Task: estimate the r²SCAN, for the best-conducting or the mean polarisation result for LiCa3Sb (Cmcm) (remark: above a zero of ε1 at 2.16 eV that is too damped to count).
Answer: energy of the lowest plasmon for the best-conducting or the mean polarisation 10.37 eV

Task: estimate the r²SCAN, for the best-conducting or the mean polarisation result for CoRu7 (P-6m2, no. 187).
Answer: energy of the lowest plasmon for the best-conducting or the mean polarisation 10.29 eV

Task: estimate the r²SCAN, for the best-conducting or the mean polarisation result for Ca2NiPd2 (Immm, no. 71).
Answer: energy of the lowest plasmon for the best-conducting or the mean polarisation 8.08 eV

Task: estimate the r²SCAN, for the best-conducting or the mean polarisation result for Sc3Co2Ge3 (Cmcm, no. 63) (remark: above a zero of ε1 at 0.45 eV that is too damped to count).
Answer: energy of the lowest plasmon for the best-conducting or the mean polarisation 16.97 eV

Task: estimate the r²SCAN, for the best-conducting or the mean polarisation result for Fe2Co3Ga (P-3m1, no. 164) (remark: above a zero of ε1 at 1.06 eV that is too damped to count).
Answer: energy of the lowest plasmon for the best-conducting or the mean polarisation 16.09 eV

Task: estimate the r²SCAN, for the best-conducting or the mean polarisation result for Zr5CuBi3 (P6_3/mcm, no. 193) (remark: above a zero of ε1 at 1.31 eV that is too damped to count).
Answer: energy of the lowest plasmon for the best-conducting or the mean polarisation 16.95 eV

Q: What does r²SCAN, for the best-conducting or the mean polarisation give for LiTm2Rh3 (P-3m1, no. 164) (remark: above a zero of ε1 at 0.68 eV that is too damped to count)?
A: The energy of the lowest plasmon for the best-conducting or the mean polarisation is 11.58 eV.

Task: estimate the r²SCAN, for the best-conducting or the mean polarisation result for Nb3Se4 (P6_3/m, no. 176) (wavelength: 633, thickness: 10) (remark: above a zero of ε1 at 0.79 eV that is too damped to count).
Answer: energy of the lowest plasmon for the best-conducting or the mean polarisation 21.24 eV

Task: estimate the r²SCAN, for the best-conducting or the mean polarisation result for Zr3P (P4_2/n, no. 86) (remark: above a zero of ε1 at 3.49 eV that is too damped to count).
Answer: energy of the lowest plasmon for the best-conducting or the mean polarisation 17.95 eV

Task: estimate the r²SCAN+rVV10, for the best-conducting or the mean polarisation result for ScRh5 (Cmmm).
Answer: energy of the lowest plasmon for the best-conducting or the mean polarisation 9.75 eV

Q: What does r²SCAN, for the best-conducting or the mean polarisation give for Sr2ZnIn3 (Cm, no. 8) (remark: above a zero of ε1 at 0.71 eV that is too damped to count)?
A: The energy of the lowest plasmon for the best-conducting or the mean polarisation is 10.90 eV.

Task: estimate the r²SCAN, for the best-conducting or the mean polarisation result for Bi2In2Te5 (P-3m1) (remark: above a zero of ε1 at 0.74 eV that is too damped to count).
Answer: energy of the lowest plasmon for the best-conducting or the mean polarisation 15.39 eV

Task: estimate the r²SCAN, for the best-conducting or the mean polarisation result for SrInBi (P4/nmm, no. 129) (remark: above a zero of ε1 at 0.49 eV that is too damped to count).
Answer: energy of the lowest plasmon for the best-conducting or the mean polarisation 10.28 eV

Task: estimate the r²SCAN, for the best-conducting or the mean polarisation result for PrNdSb4 (C2/m, no. 12) (remark: above a zero of ε1 at 2.00 eV that is too damped to count).
Answer: energy of the lowest plasmon for the best-conducting or the mean polarisation 14.80 eV

Q: What does r²SCAN, for the best-conducting or the mean polarisation give for Zr3Cu3Sn3H2 (P-62m) (remark: above a zero of ε1 at 0.51 eV that is too damped to count)?
A: The energy of the lowest plasmon for the best-conducting or the mean polarisation is 15.80 eV.

Q: What does r²SCAN, for the best-conducting or the mean polarisation give for gamma-Cu5Zn8 (remark: above a zero of ε1 at 0.90 eV that is too damped to count)?
A: The energy of the lowest plasmon for the best-conducting or the mean polarisation is 13.44 eV.

Q: What does r²SCAN, for the best-conducting or the mean polarisation give for La3Ta2N6 (I4/mmm, no. 139)?
A: The energy of the lowest plasmon for the best-conducting or the mean polarisation is 1.19 eV.

Q: What does r²SCAN, for the best-conducting or the mean polarisation give for Ho4Cd (I4/mmm, no. 139) (remark: above a zero of ε1 at 2.32 eV that is too damped to count)?
A: The energy of the lowest plasmon for the best-conducting or the mean polarisation is 12.73 eV.

Task: estimate the r²SCAN, for the best-conducting or the mean polarisation result for FeB-type HfSi (Pnma) (remark: above a zero of ε1 at 0.40 eV that is too damped to count).
Answer: energy of the lowest plasmon for the best-conducting or the mean polarisation 19.20 eV

Q: What does r²SCAN, for the best-conducting or the mean polarisation give for Tb2InGe2 (P4/mbm, no. 127) (remark: above a zero of ε1 at 0.98 eV that is too damped to count)?
A: The energy of the lowest plasmon for the best-conducting or the mean polarisation is 14.66 eV.

Task: estimate the r²SCAN+rVV10, for the best-conducting or the mean polarisation result for Pb3Sn (P-4m2, no. 115) (remark: above a zero of ε1 at 0.65 eV that is too damped to count).
Answer: energy of the lowest plasmon for the best-conducting or the mean polarisation 12.09 eV

Task: estimate the r²SCAN, for the best-conducting or the mean polarisation result for Ti5Ge2Sb2 (Cmce, no. 64) (remark: above a zero of ε1 at 0.56 eV that is too damped to count).
Answer: energy of the lowest plasmon for the best-conducting or the mean polarisation 18.49 eV

Task: estimate the r²SCAN, for the best-conducting or the mean polarisation result for Lu5Ge3 (P6_3/mcm, no. 193) (remark: above a zero of ε1 at 0.55 eV that is too damped to count).
Answer: energy of the lowest plasmon for the best-conducting or the mean polarisation 15.61 eV

Q: What does r²SCAN, for the best-conducting or the mean polarisation give for Pr3NiSn7 (Amm2, no. 38)?
A: The energy of the lowest plasmon for the best-conducting or the mean polarisation is 13.54 eV.